Simulation summary

- Ag2Cr2O7 (space group P-1): r2SCAN+rVV10 net magnetization 0.00 μ_B/atom
- Ni4Sn2Sr (space group I4/mcm): DFT-PBEsol net magnetization 0.00 μ_B/atom
- Hf6NZn6 (space group Fd-3m): DFT-r2SCAN (remark: the magnetic order is undecided) net magnetization 0.10 μ_B/atom
- Cd2NSb3Sn2 (space group C2): DFT-r2SCAN net magnetization 0.00 μ_B/atom
- Zn2GaO2N (space group Cmc21): r2SCAN+rVV10 net magnetization 0.00 μ_B/atom
- AlB3Fe10 (space group Fm-3m): DFT-r2SCAN net magnetization 1.67 μ_B/atom
- AlPO4 (space group P6222): DFT-r2SCAN net magnetization 0.00 μ_B/atom
- Li2AcPd3 (space group P6/mmm): DFT-r2SCAN net magnetization 0.00 μ_B/atom
- AsBe2P3Si2 (space group C2): DFT-r2SCAN net magnetization 0.00 μ_B/atom
- CdSc2O4 (space group Pnma): DFT-r2SCAN net magnetization 0.00 μ_B/atom
- Sc7Si2Te2 (space group Imm2): DFT-r2SCAN net magnetization 0.00 μ_B/atom
- Ga3Lu5 (space group P63/mcm): DFT-r2SCAN net magnetization 0.00 μ_B/atom
- orthorhombic Bi2Nb2O9Sr: DFT-r2SCAN net magnetization 0.00 μ_B/atom
- MAB phase AlB2Mn2: r2SCAN+rVV10 net magnetization 0.00 μ_B/atom
- barite-type BaO4Se: DFT-r2SCAN net magnetization 0.00 μ_B/atom
- Ba2CaP2 (space group P21/c): r2SCAN+rVV10 net magnetization 0.00 μ_B/atom